Calculated properties

We ran LAK on r2SCAN geometries on hydrogen-doped c-SrTiO3 (Pm-3m) (H on 2.08% of O sites, 1.0×10²¹ H atoms per cm³) (periodic array of neutral dopants, at the undoped r2SCAN lattice, no spin-orbit coupling) (remark: the same calculation in HSE06 missed its lab check) and found that its calculated change in the band gap on doping (between the host-like band edges) is 0.150 eV.

When Zn2SnO4 (P4122) with In on 6.25% of the Zn sites (1.5×10²¹ cm⁻³) (periodic array of neutral dopants, site beside 6 O, at the undoped r2SCAN lattice, site symmetry 2, no spin-orbit coupling) is calculated with LAK on r2SCAN geometries (remark: the same calculation in HSE06 missed its lab check; another form is close in energy, and other methods may prefer it), the calculated change in the band gap on doping (between the host-like band edges) is -0.049 eV.

We ran r2SCAN on AlN (P63mc) with Y on 2.78% of the Al sites (1.3×10²¹ cm⁻³) (periodic array of neutral dopants, at the undoped r2SCAN lattice, no spin-orbit coupling) (remark: the same calculation in HSE06 missed its lab check; other states lie between the host-like edges) and found that its calculated change in the band gap on doping (between the host-like band edges) is 0.005 eV.

We ran LAK on r2SCAN geometries on BP (F-43m) with Sn on 6.25% of the B sites (2.7×10²¹ cm⁻³) (periodic array of neutral dopants, at the undoped r2SCAN lattice, no spin-orbit coupling) (remark: the same calculation in HSE06 missed its lab check) and found that its calculated change in the band gap on doping (between the host-like band edges) is -0.334 eV.

We ran LAK on r2SCAN geometries on crystalline InP (F-43m) containing 6.25 B_In impurities per hundred In sites (1.2×10²¹ cm⁻³) (periodic array of neutral dopants, at the undoped r2SCAN+rVV10 lattice, no spin-orbit coupling) (remark: the same calculation in HSE06 missed its lab check) and found that its calculated change in the band gap on doping (between the host-like band edges) is -0.282 eV.

We ran TASK on r2SCAN geometries on zinc-doped germanium (Fd-3m) with a substitutional dopant concentration of 6.8×10²⁰ cm⁻³ (1.56 at.%) (periodic array of neutral dopants, at the undoped r2SCAN lattice, no spin-orbit coupling, conduction band edge taken at L) (remark: the same calculation in HSE06 missed its lab check; the band edge that is followed isn't the host's outermost in this method) and found that its calculated change in the band gap on doping (between the host-like band edges) is -0.122 eV.

When InAlP2 (space group P-4m2) in which Zn replaces 6.25% of the In atoms (6.8×10²⁰ cm⁻³) (ordered alloy, periodic array of neutral dopants, at the undoped r2SCAN lattice, no spin-orbit coupling) is calculated with TASK on r2SCAN geometries (remark: the same calculation in HSE06 missed its lab check; the band edge that is followed isn't the host's outermost in this method), the calculated change in the band gap on doping (between the host-like band edges) is -0.012 eV.

We ran r2SCAN on Ge (Fd-3m) substitutionally doped with 1.4×10²¹ cm⁻³ Mg (3.12 at.%) (periodic array of neutral dopants, at the undoped r2SCAN lattice, no spin-orbit coupling, conduction band edge taken at L) (remark: the same calculation in HSE06 missed its lab check; the band edge that is followed isn't the host's outermost in this method) and found that its calculated change in the band gap on doping (between the host-like band edges) is -0.179 eV.

We ran HSE06 on r2SCAN geometries on AlN (P63mc) with O on 2.78% of the N sites (1.3×10²¹ cm⁻³) (periodic array of neutral dopants, at the undoped r2SCAN lattice, no spin-orbit coupling) (remark: this method missed its lab check) and found that its calculated change in the band gap on doping (between the host-like band edges) is -0.341 eV.

We ran HSE06 on r2SCAN geometries on Si3Ge (space group P-4m2) in which O replaces 6.25% of the Ge atoms (7.5×10²⁰ cm⁻³) (ordered alloy, periodic array of neutral dopants, at the undoped r2SCAN lattice, site symmetry mm2, no spin-orbit coupling) (remark: not checked against measurements; other states lie between the host-like edges) and found that its calculated change in the band gap on doping (between the host-like band edges) is 0.391 eV and its calculated gap between the doped cell's filled and empty bands (at the sampled k-points) is 0.615 eV.

When In-site-doped In2O3 (Ia-3) with [Ta]/([Ta] + [In]) = 1.56% (4.8×10²⁰ cm⁻³) (periodic array of neutral dopants, site beside 6 O, at the undoped r2SCAN lattice, site symmetry 2, no spin-orbit coupling) is calculated with LAK on r2SCAN geometries (remark: the same calculation in HSE06 missed its lab check; another form is close in energy, and other methods may prefer it), the calculated change in the band gap on doping (between the host-like band edges) is 0.026 eV.

We ran LAK on r2SCAN geometries on tin-doped c-SrTiO3 (Pm-3m) (Sn on 6.25% of Ti sites, 1.0×10²¹ Sn atoms per cm³) (periodic array of neutral dopants, at the undoped r2SCAN lattice, no spin-orbit coupling) (remark: the same calculation in HSE06 missed its lab check; forms that distort the whole host were lower) and found that its calculated change in the band gap on doping (between the host-like band edges) is 0.079 eV.